Calculated properties

r2SCAN+rVV10 run on Cs2NaLuF6 [Fm-3m] finished: crystal density = 5.45 g cm⁻³, decomposition energy ΔEd (compound minus competing phases) = -33 meV atom⁻¹, cohesive energy Ec = 4.87 eV atom⁻¹
r2SCAN+rVV10 run on CsPbCl3 (caesium lead chloride) [Cmcm] finished: formation enthalpy = -1.82 eV atom⁻¹
GGA-PBE run on anti-K2NiF4-type Ca4P2O finished: crystal density = 2.58 g cm⁻³, decomposition energy ΔEd (compound minus competing phases) = -31 meV atom⁻¹, cohesive energy Ec = 4.22 eV atom⁻¹
r2SCAN, of the electrons alone run on HfSeS [R-3m] finished: optical refractive index = 2.784, birefringence magnitude = 1.066
r²SCAN run on CdSnBi [R-3m] finished: calculated bandgap = 0.00 eV
r2SCAN+U run on K3CoO2(O2) [Pmma] finished: net spin moment = 0.50 μB per atom
GGA-PBE run on Ti5ZnIn3 [P63/mcm] finished: formation enthalpy = -0.13 eV atom⁻¹
HSE run on K2CuAlP2 [P42/m] finished: net spin moment = 0.00 μB per atom